HfAl4C4 in P-3m1, dilute Ir solute by r2SCAN (remark: it replaces C) → heat of solution at saturation 2.74 eV, change of volume 10.3 Å³ per solute atom
V3CP in Cmcm, dilute Cu solute by r2SCAN (remark: it replaces P) → heat of solution at saturation 0.04 eV, change of volume 1.2 Å³ per solute atom